{"compound": "Sr₂Cu₄GeP₃", "space_group": "P4̄m2, tetragonal", "system": "neutral strontium vacancy, 40-atom supercell", "method": "HISS", "density of states within about 0.4 eV of the Fermi level [states/eV per atom]": 0.264}
{"compound": "ordered Ca₂NBr₀.₅I₀.₅", "space_group": "R3̄m, rhombohedral", "method": "DFT-PBEsol", "remark": "without LO-TO splitting", "highest zone-center phonon [cm-1]": 476}
{"compound": "BaSrPtSi", "space_group": "R3m, rhombohedral", "method": "DFT-PBEsol", "density of states within about 0.2 eV of the Fermi level [states/eV per atom]": 0.807, "mean Fermi velocity [10⁵ m/s]": 2.618}
{"compound": "ordered Hg₀.₅Zn₀.₅Se₀.₅Te₀.₅", "space_group": "P3m1, trigonal", "method": "SevenNet-0 (machine-learned potential)", "shear modulus (Hill average) [GPa]": 11.53, "Young's modulus (Hill average) [GPa]": 31.65, "elastic constant C11 [GPa]": 54.47, "elastic constant C12 [GPa]": 34.34, "elastic constant C13 [GPa]": 31.27, "elastic constant C33 [GPa]": 70.43}
{"compound": "Sr₃ScIn₁₂", "space_group": "P4/mmm, tetragonal", "method": "TASK", "density of states within about 0.4 eV of the Fermi level [states/eV per atom]": 0.431}
{"compound": "β-MoSi2", "space_group": "P6222", "system": "Cu substituting for Mo, 1 in 9", "method": "BEEF-vdW", "substitution energy [eV]": 3.40}
{"compound": "Ge₇C", "space_group": "Pm, monoclinic", "system": "phosphorus at the germanium position (site 3 of 7), 1 out of 28", "method": "DFT-PBEsol", "density of states within about 0.4 eV of the Fermi level [states/eV per atom]": 0.153}
{"compound": "ordered Sr₀.₂₅Ca₀.₇₅Se", "space_group": "Pm3̄m, cubic", "method": "DFT-PBEsol", "density [g/cm³]": 4.089, "mean distance to the nearest neighbour [Å]": 2.984, "lattice constant a [Å]": 5.969, "mean distance from Sr to its 6 nearest neighbours [Å]": 2.984, "mean distance from Ca to its 6 nearest neighbours [Å]": 2.984}